Computed values

DFT (PBE) run on NbLiO3 (C2/m, #12) finished: hole effective mass m_h* harmonically averaged over directions = 1.657 m0
DFT (PBE) run on TiCSi2O8 (P3, #143) (remark: doubtful) finished: hole effective mass m_h* harmonically averaged over directions = 1.928 m0